When an O atom (bonded to 1 In and 2 Ga; to 1 In, 2 Ga and 1 Zn without the defect; 2.90 Å from the defect) at an O vacancy holding two H (charge 0; as two H on metals; the missing O was bonded to 2 Ga and 1 Zn; nearest metals Ga at 1.8 Å, Ga at 2.4 Å, Zn at 2.6 Å, Ga at 3.0 Å and Ga at 3.6 Å) in a-InGaZnO (In:Ga:Zn = 1:4:1) is calculated with HSE06 on r2SCAN geometries (remark: such values missed their lab check; a learned potential made the glass; includes a lasting rearrangement of the glass), the nuclear quadrupole coupling constant C_Q of ¹⁷O is -4.52 MHz.
We ran DFT (LDA) on perovskite SrTiO3:Ca,Zr (2 Ca_Sr + 2 Zr_Ti per 8 f.u.) (disorder modeled by one quasirandom supercell at zero stress) (remark: not checked against measurements; the perovskite cell's tilts and polarity may come from its cation order) and found that its energy with respect to 0.75 SrTiO3 + 0.25 CaZrO3 in their perovskite phases is 118.7 meV per formula unit.
When a Zn atom (bonded to 4 O; 3.91 Å from the defect) at an O vacancy holding one H (charge +1; as H on metal; the missing O was bonded to 4 Zn; nearest metals Zn at 1.6 Å, Zn at 2.0 Å, Zn at 2.1 Å, Zn at 2.9 Å and Zn at 3.5 Å) in amorphous Ga-Zn oxide (Ga:Zn = 1:5) is calculated with DFT-r2SCAN (remark: not checked against measurements; a learned potential made the glass; without the cell's charged background, about 0.2 eV higher per unit of positive charge; with the core hole its sign may differ), the ΔEB(Zn 1s, initial state) with respect to the pristine-film Zn average is 0.05 eV and the initial-state contribution to the Zn 1s binding energy shift, referenced to the same atom with no defect present is 0.17 eV.
When a single Sn adatom on Mo(100) is calculated with DFT-PBEsol, the nearest-neighbor Mo distance at the lowest-energy site is 2.79 angstrom, the adatom height at the lowest-energy site, relative to the outermost atom of the clean surface is 1.59 angstrom, the Bader charge in the ground-state adsorption site is -0.31 e and the abs(ms) of the adatom from Hirshfeld partitioning, lowest-energy adsorption site is 0.00 μ_B.
When layered hexagonal (held flat) GaN with Li on 4.17% of the cation sites and Hf on 8.33% of the cation sites (stress-free, one quasi-random Ga42Hf4Li2N48 cell) is calculated with r2SCAN+rVV10 (remark: not checked against measurements), the relative energy (wurtzite phase = 0) is 367.3 meV per formula unit.
We ran HISS on a complex of Bi on a lattice site and Au on a lattice site in diamond cubic Si (N↑ − N↓ equivalent to 0 μB at q = 0 and 1 μB at q = -1) (remark: the spin is unsure; such values missed their lab check) and found that its reorganisation energy λ for q = 0, starting at the q = -1 equilibrium geometry is 0.13 eV, its Huang–Rhys factor on the q = 0 potential energy surface, starting from the q = -1 structure is 9.0, its effective mode energy in charge state 0, one-dimensional 0/-1 configuration coordinate is 15 meV, its reorganisation energy λ for q = -1, starting at the q = 0 equilibrium geometry is 0.13 eV, its Huang–Rhys factor on the q = -1 potential energy surface, starting from the q = 0 structure is 9.2 and its effective mode energy in charge state -1, one-dimensional 0/-1 configuration coordinate is 14 meV.
We ran rev-vdW-DF2 on Cu(hfac)(vtms) adsorbed on Al-terminated θ-CuAl2(001) precovered with 1.6 hfac per nm² (1.83 nm² cell, hfac: hexafluoroacetylacetonate, vtms: vinyltrimethylsilane, SiC5H12) (remark: this method missed its lab check on clean surfaces; the surface itself rearranges; the layer rearranges into a higher form than its reference, and a lower one may exist; it may split as it lands; it binds differently on the clean surface) and found that its shift in adsorption energy vs. the clean surface (positive if weaker) is 0.85 eV.
We ran r2SCAN+rVV10 on AlN, layered hexagonal, buckling suppressed by constraint, cation-site dopants Sr (4.17%) and Hf (4.17%) (cell and ions relaxed to zero stress, single Al44Sr2Hf2N48 SQS cell) and found that its volume per cation is 20.55 Å^3 and its axial ratio c/a is 1.267.
When a Si vacancy with added 2 H near the interface of SiO2 on the polar faces of 4H-SiC (0.7 Å into the 4H-SiC from interface 1, the Si face, (0001), of 4H-SiC against SiO2) is calculated with HISS (remark: one site in one model; the defect moves or rebonds away from this site; includes a wider rearrangement of the stack; not checked against measurements), the binding energy (positive if bound) relative to 2 free H atoms (Fermi level at mid-gap of 4H-SiC) is 6.99 eV.
When a complex of a Ga-site vacancy and a Te-on-As substitution in ZB GaAs (charge -1, spin 1/2, about Cs symmetry, nucleus: As with 4 Ga at 2.45 to 2.47 Å, 4.05 Å from the atom with the most spin) is calculated with PBEsol on HSE06 geometries (remark: sensitive to the k-mesh; rough, as it's sensitive to the k-mesh), the ⁷⁵As nuclear quadrupole coupling constant is 7.64 MHz.
When a bilayer of WSiGeN4 (N-Si-N-W-N-Ge-N from the bottom) on WSi2N4 in AbBcBbA BcCaCcB stacking (stacking sequence read from the bottom up, capital letters denote anions, lattice-matched by strain) is calculated with r2SCAN+rVV10 (remark: not checked against measurements), the valence-band maximum (VBM) at Γ vs. vacuum above the slab is -5.532 eV, the VBM weight on layer 1 from the bottom is 94 %, the VBM weight on layer 2 from the bottom is 6 %, the conduction band minimum at K relative to the top vacuum level is -3.657 eV, the wavefunction weight on layer 1 from the bottom at the conduction band edge Ec is 0.00 % and the wavefunction weight on layer 2 from the bottom at the conduction band edge Ec is 100 %.
When a Zn atom (bonded to 4 O; 2.52 Å from the defect) at interstitial H (charge -1; as a hydroxyl; nearest metals Ga at 2.4 Å, Zn at 2.5 Å, Zn at 2.5 Å, Zn at 2.7 Å and Zn at 2.7 Å) in a-Ga-Zn-O (cation ratio Ga:Zn = 1:2) is calculated with DFT-r2SCAN (remark: not checked against measurements; a learned potential made the glass; metals trap two of the electrons, and in HSE06 such forms are almost never as stable as charge +1; includes a lasting rearrangement of the glass; without the cell's charged background, about 0.2 eV higher per unit of positive charge; with the core hole its sign may differ), the ΔEB(Zn 1s, initial state) with respect to the pristine-film Zn average is -0.04 eV and the initial-state contribution to the Zn 1s binding energy shift, referenced to the same atom with no defect present is 0.52 eV.
When an O atom (bonded to 2 Ga and 1 Zn; 3.02 Å from the defect) at an O vacancy (charge +2; the missing O was bonded to 3 Ga; nearest metals Ga at 1.5 Å, Ga at 2.0 Å, Ga at 2.8 Å, Ga at 3.0 Å and Ga at 3.4 Å) in a-Ga-Zn-O (cation ratio Ga:Zn = 5:1) is calculated with DFT-r2SCAN (remark: such values missed their lab check; a learned potential made the glass), the nuclear quadrupole coupling constant C_Q of ¹⁷O is 4.95 MHz and the quadrupolar asymmetry parameter ηQ is 0.56.
We ran rev-vdW-DF2 on CH3CH2CH2* → CH3CH2CH* + H* on Si-terminated ZrSi2(021) (c < a < b) (remark: this method missed its lab check) and found that its ETS − EIS, with the adsorbed reactant as initial state is 1.03 eV.
We ran binary-encounter-Bethe (BEB) theory on G0W0 levels//ωB97X-D3(BJ) on gaseous GeH3(NiPr2) (name: (diisopropylamino)germane) (remark: this method missed its lab check) and found that its maximum total EI cross section is 24.9 Å².
We ran RPBE on r2SCAN geometries on the Nb interstitial in TaC [No. 225] (remark: not checked against measurements) and found that its solution energy of Nb relative to bulk Nb is 11.42 eV.
When Ga_Al near the a-Al2O3/a-In3GaZn2O8 interface (4.4 Å into the amorphous Al2O3 from interface 2, at a site bonded to 5 O, Fermi level at the VBM of amorphous In3GaZn2O8, against α-Ga and fcc Al) is calculated with DFT-r2SCAN (remark: one site in one model; not checked against measurements), the E_form(q = 0) is 3.04 eV.
We ran DFT-HSE06 on the Si vacancy near the interface of an Al2O3 layer on 4H-SiC(0001) (3.3 Å from interface 1 toward the 4H-SiC bulk, Si face (0001) of 4H-SiC in contact with Al2O3, C-coordinated site, CN = 4) (remark: one site in one model; a metastable level; the defect moves or rebonds away from this site; this method missed its lab check; includes rebonding) and found that its ε_vert(0 → -1) − E_VBM of 4H-SiC is 3.14 eV, its relaxation energy after the vertical transition from charge 0 to -1 is 1.04 eV, its ε_vert(-1 → 0) − E_VBM of 4H-SiC is 1.01 eV, its relaxation energy after the vertical transition from charge -1 to 0 is 1.09 eV and its mass-weighted distortion ΔQ (0/-1) is 10.1 amu^½ Å.
When a complex of a Ti-on-Si substitution and a C-on-Si substitution in beta-Si3N4 (spin-polarized, total moment 0 μB at charge state -2 and 1 μB at charge state -3, not the lowest-energy structure but a metastable one at charge state -3) is calculated with HISS (remark: the spin is unsure; such values missed their lab check), the vertical PL energy, conduction band electron captured by the defect at q = -2 is 0.55 eV, the vertical absorption energy for exciting an electron from the defect at charge -3 to the conduction band is 2.09 eV, the vertical photoluminescence energy for hole capture at charge -3 is 4.53 eV and the vertical optical ionization energy, hole to the valence band, initial charge state -2 is 6.08 eV.
We ran LAK on r2SCAN geometries on an O atom (bonded to 2 In and 1 Ga; 3.10 Å from the defect) at an O vacancy holding one H (charge +1; as H on metal; the missing O was bonded to 2 In and 2 Ga; nearest metals Ga at 1.9 Å, In at 2.3 Å, Ga at 2.5 Å, In at 2.8 Å and Ga at 3.6 Å) in a-InGaZnO (In:Ga:Zn = 2:3:1) (remark: such values missed their lab check; a learned potential made the glass) and found that its nuclear quadrupole coupling constant C_Q of ¹⁷O is 4.38 MHz.
We ran transition-state theory on HSE06-D3(BJ)//r2SCAN+rVV10 on the etch step (*O)3Si(CH3) + CF3(g) → (*O)3Si(CH2•) + CHF3(g) (CF3• taking H) on α-cristobalite SiO2(101) with 4.9 single silanols per nm² (1.63 nm² cell) (remark: this method missed its lab check on barriers; a barrierless path may exist; semilocal DFT tends to lower or remove radicals' barriers) and found that its log10 of the rate of passage through the TS in s⁻¹ per free site from the gas-phase reactant at 1 Torr and 25 °C is -3.1, its log10 of the rate of passage through the TS in s⁻¹ per free site from the gas-phase reactant at 1 Torr and 250 °C is -1.0, its log10 of the rate of passage through the TS in s⁻¹ per free site from the gas-phase reactant at 1 Torr and 600 °C is 0.4, its log₁₀ of the surface reaction rate constant k (s⁻¹) from the adsorbed state at 25 °C is 4.2 and its log₁₀ of the surface reaction rate constant k (s⁻¹) from the adsorbed state at 250 °C is 7.4.
We ran r2SCAN+rVV10//rev-vdW-DF2 on Al(CH3)3 on the Al-terminated (110) surface of Al3Ti precovered with 6.4 I/nm² (supercell area of 1.4 nm²) (remark: the same calculation in rev-vdW-DF2 missed its lab check on clean surfaces; an adsorbed state may be short-lived; the layer has a lower arrangement that the search missed; it binds differently on the clean surface) and found that its shift in adsorption energy vs. the clean surface (positive if weaker) is 0.55 eV.
When an unsupported (101) nanosheet comprising 6 cationic layers of t-HfO2 (P42/nmc) (indexed on a 3.6 × 3.6 × 5.2 Å cell, with 2 H2O taken up on each face, doped with 2 La for Hf and 1 O vacancy per 45 Å² cell, dopants in the outermost cation layer at the face with the lower vacuum level before doping) is calculated with LDA on r2SCAN+rVV10 geometries (remark: not checked against measurements; includes the doped film's leaving its phase; includes a lasting rearrangement of the host; sensitive to the arrangement of H), the doping-induced shift in the vacuum-level offset (high-E_vac side minus low-E_vac side, as assigned before doping) is 2.26 eV.
We ran RPBE//rev-vdW-DF2 on the reaction Ni(CH3C(O)CHC(CH2)O)(acac)* → Ni(acac)* + CH3C(O)CHC(CH2)O* on Ni/Si-terminated NiSi(010) (axes b < a < c) (acac: acetylacetonate) (remark: the surface itself rearranges; a lower path, on which other bonds change too, may exist; may include a sideways shift of the top layer, which this method favours) and found that its ETS − EIS, with the adsorbed reactant as initial state is 0.40 eV.
We ran DFT-r2SCAN on an O atom (bonded to 2 In and 2 Zn at 1.98 to 2.15 Å) in a-In-Zn-O (cation ratio In:Zn = 1:2) (melt-quench model no. 6, without defects) (remark: such values missed their lab check; a learned potential made the glass; the sign means little, as η is near 1) and found that its nuclear quadrupole coupling constant C_Q of ¹⁷O is 1.82 MHz and its quadrupolar asymmetry parameter ηQ is 0.99.
We ran DFT-r2SCAN on an O atom (bonded to 1 In and 3 Ga; 2.81 Å from the defect) at an O vacancy holding one H (charge -1; as H on metal; the missing O was bonded to 2 In and 2 Ga; nearest metals Ga at 1.6 Å, Ga at 1.7 Å, In at 2.5 Å, In at 2.9 Å and In at 3.5 Å) in a-InGaZnO (In:Ga:Zn = 3:2:1) (remark: not checked against measurements; a learned potential made the glass; metals trap two of the electrons, and in HSE06 such forms are almost never as stable as charge +1; includes a lasting rearrangement of the glass; without the cell's charged background, about 0.2 eV higher per unit of positive charge; with the core hole its sign may differ) and found that its ΔEB(O 1s, initial state) with respect to the pristine-film O average is 0.53 eV and its initial-state contribution to the O 1s binding energy shift, referenced to the same atom with no defect present is 0.00 eV.
When MoO2Cl2 adsorbed on zinc-blende ZnS(110), with one H2S for each top Zn, a third of them split into SH and H (molecular adsorbate, areal density 0.82 nm⁻²) is calculated with r2SCAN+rVV10 (remark: not checked against measurements), the Ead (negative values indicate attraction to the surface) is -0.83 eV.
When gaseous Mo(CO)5(SMe2) (name: pentacarbonyl(dimethyl sulfide)molybdenum) is calculated with ωB97X-D3(BJ), the E_ZPE is 3.276 eV.
We ran LAK on r2SCAN geometries on an O atom (bonded to 2 In and 2 Zn; 2.84 Å from the defect) at interstitial H (charge +1; as a hydroxyl; nearest metals Zn at 2.4 Å, In at 2.5 Å, In at 2.6 Å, In at 2.7 Å and In at 3.0 Å) in amorphous In-Ga-Zn oxide (In:Ga:Zn = 5:1:6) (remark: such values missed their lab check; a learned potential made the glass; the structure isn't a minimum in HSE06) and found that its nuclear quadrupole coupling constant C_Q of ¹⁷O is 1.66 MHz.
We ran RPBE on rescaled r2SCAN geometries on a free-standing (001) slab, 1.14 nm thick, of TaP [No. 109] (8 atomic planes, different top and bottom terminations (top: Ta), ordered array of 9 H adatoms per nm² on the upper surface, at 300 K, current flow in the better-conducting in-plane ⟨100⟩ direction) (remark: not checked against measurements) and found that its width-normalized ballistic conductance at ΔEF = -0.2 eV is 8.52 G₀/nm, its width-normalized ballistic conductance at ΔEF = -0.1 eV is 7.95 G₀/nm, its width-normalized ballistic conductance at ΔEF = +0.1 eV is 5.67 G₀/nm and its width-normalized ballistic conductance at ΔEF = +0.2 eV is 4.58 G₀/nm.
We ran optB86b-vdW on r2SCAN geometries on Sb migration by the vacancy mechanism in RuSi [Pm-3m] (starting from Sb on Ru's site and a vacancy of Ru, whose lowest pair has Sb moved to Si's site) (remark: not checked against measurements; an upper bound; activation energies built on it missed their lab check) and found that its migration energy for three-dimensional diffusion is 3.03 eV and its highest transition-state energy among the impurity hops, referenced to the ground-state impurity–vacancy complex is 1.06 eV.
We ran HSE06 on r2SCAN geometries on an O atom (bonded to 1 Ga and 2 Zn; 2.95 Å from the defect) at an O vacancy (charge 0; the missing O was bonded to 1 Ga and 2 Zn; nearest metals Ga at 1.5 Å, Zn at 1.6 Å, Zn at 1.7 Å, Zn at 3.5 Å and Zn at 3.6 Å) in a-Ga-Zn-O (cation ratio Ga:Zn = 1:1) (remark: such values missed their lab check; a learned potential made the glass) and found that its nuclear quadrupole coupling constant C_Q of ¹⁷O is 5.58 MHz.